Computed values

At the ωB97M-V/SMD//B3LYP-D4 level, the reaction in which H₂O₂ in water oxidizes the silicon–germanium bond of the SiGe model cluster SiH₂(OH)-GeH₃ (extra explicit H2O: 3, etchant: 1 mol/L, reaction type: multistep oxidation) (remark: this method missed its lab check; in ωB97M-V/SMD it lies below a neighboring minimum, so is no barrier from that side) shows a Gibbs energy of the first transition state relative to the separated reactants (Si-O forms and 2 H transfers, 25 °C) of 76.6 kJ/mol and a Gibbs energy of the second transition state relative to the separated reactants (2 H transfers, 25 °C) of 75.8 kJ/mol.

According to r2SCAN meta-GGA, As substituting for N at the I1 intrinsic stacking fault on (0001) in hexagonal InN in P6₃mc, hexagonal (in the q = 0 charge state) has a Bader charge of As (on the site nearest the fault plane) of -1.00 e, a distance from As to its nearest atom (on the site nearest the fault plane) of 2.493 Å, a Bader charge of As (far from the fault) of -1.01 e, a distance from As to its nearest atom (far from the fault) of 2.491 Å and a relaxation volume (far from the fault) of 18.9 Å³.

At the HSE06 hybrid DFT level, an interstitial C atom close to the interface between SiO₂ and 4H-SiC(1-100) (3.9 Å into the 4H-SiC from interface 1, bonded to 1 C + 2 Si at charge +2, bonded to 1 C + 3 Si at charge -2) (remark: one site in one model; this method missed its lab check) shows a transition level above valence band of amorphous SiO2 (+1/0) of 3.54 eV, a transition level below conduction band of amorphous SiO2 (+1/0) of 3.93 eV, a transition level above valence band of 4H-SiC (0/-1) of 2.50 eV, a transition level below conduction band of 4H-SiC (0/-1) of 0.63 eV, a transition level above valence band of amorphous SiO2 (0/-1) of 4.66 eV and a transition level below conduction band of amorphous SiO2 (0/-1) of 2.82 eV.

According to PBEsol + Landauer transport, Al at the Σ3(112)[1-10] symmetric tilt GB in fcc Rh (Rh-site substitution, solute areal density 5.65 nm⁻²) (remark: the same calculation in r2SCAN missed its lab check on pure metals' clean boundaries; may not be converged) has a specific resistance added to the clean boundary's of 0.199 fΩ m², a specific resistance of 0.584 fΩ m², a mean electron reflection probability of 57.3 % and a Landauer conductance per area of 0.9810 ×10¹⁵ S/m².

At the TASK level, fcc Cu (remark: not checked against measurements) shows a product ρλ of resistivity and mean free path (constant mean free path) of 6.57 ×10⁻¹⁶ Ω m².

At the r2SCAN+rVV10 on rescaled rev-vdW-DF2 geometries level, Br in place of one Si atom in the top plane of the Ru/Si-terminated CsCl-type RuSi(110) surface (Br displaced from the lattice site after relaxation) (remark: the same calculation in rev-vdW-DF2 missed its lab check on pure metals) shows a substitution energy (Br taken from gaseous HBr minus ½ H2, Si returned to solid Si) of 0.24 eV and a segregation energy (from the like site 4.2 Å deep, negative if this site is favored) of -5.31 eV.

According to PBEsol on r2SCAN+rVV10 geometries, bulk non-polar orthorhombic (Pbcn) HfO2 (remark: not checked against measurements) has an energy relative to the bulk monoclinic (P21/c) phase of 133.1 meV per cation.

According to r2SCAN meta-GGA, a Si dangling bond (Si_3≡Si•) with added H near the Si₂N₂O/Si(001) interface (1.0 Å from interface 2 on the Si side) (remark: one site in one model; a lower structure may be missing; the same calculation in HSE06 missed its lab check) has a binding energy (positive if bound) relative to interstitial H 8.4 Å into the Si (Fermi level at the VBM of Si) of 1.99 eV, a binding energy (positive if bound) relative to interstitial H 8.4 Å into the Si (Fermi level at mid-gap of Si) of 2.37 eV and a binding energy (positive if bound) relative to interstitial H 8.4 Å into the Si (Fermi level at the CBM of Si) of 2.34 eV.

At the optB88-vdW//r2SCAN+rVV10 level, MoF6 adsorbed on W (110), bare (1.13 nm² surface unit cell) (remark: not checked against measurements) shows a molecular adsorption energy (negative if bound) of -2.76 eV.

According to transition-state theory on r2SCAN+rVV10, a single W adatom on Ag(1 ML, pseudomorphic)/Mo(110) (remark: not checked against measurements; the clean slab's structure differs between functionals; the added element's arrangement is assumed) has a rate per path of hopping in the easiest direction (25 °C) of 2.2e+07 s⁻¹, a rate per path of hopping in the easiest direction (100 °C) of 2.1e+08 s⁻¹, a rate per path of hopping in the easiest direction (250 °C) of 2.8e+09 s⁻¹ and a rate per path of hopping in the easiest direction (400 °C) of 1.2e+10 s⁻¹.

At the RPBE//r2SCAN+rVV10 level, the reaction NH2(surface) + 1/2 Cl2(g) → Cl(surface) + 1/2 N2(g) + H2(g) on AlN(10-10), with one NH2 on each top Al and one H on each top N, after replacing 6.5 NH2 per nm² by Cl (surface unit cell of 0.93 nm²) (remark: not checked against measurements) shows a mean reaction energy (from zero up to this coverage) of -0.87 eV.

At the r2SCAN-D4/SMD//B3LYP-D4 with no outer waters level, the aqueous conversion of [Cu(S2O3)(H2O)3]⁻ (roughly seesaw, singlet, ligand bound by 1 S) to [Cu(S2O3)(H2O)2]⁻ (T-shaped, singlet, ligand bound by 1 S) (balanced by liquid water; ligand, in any protonation state: thiosulfate) (remark: not checked against measurements) shows a standard Gibbs energy change at 25 °C of -1.8 kJ/mol.